crystal  system  functional  remark  result
isolated B⁰–W⁰ atom pair  lowest-lying state found, measured from the free-atom dissociation limit  scalar-relativistic LDA  not checked against measurements; lacks spin-orbit coupling, which matters here  interaction energy at a separation of 0.7 Å 184.5 eV; interaction energy at a separation of 0.8 Å 107.5 eV; interaction energy at a separation of 0.9 Å 62.76 eV; interaction energy at a separation of 1 Å 36.64 eV; interaction energy at a separation of 1.1 Å 20.84 eV; interaction energy at a separation of 1.2 Å 11.23 eV
H + Al(CH3)2Cl → H2 + Al(CH2)(CH3)Cl (abstraction, gas phase)  -  ωB97X-D3(BJ)  -  ΔS‡ (298 K, 1 bar, doublet path, vs. separated reactants) -90.4 J/(mol K); ZPE contribution to ΔH‡ relative to the separated reactants on the doublet surface -5.2 kJ/mol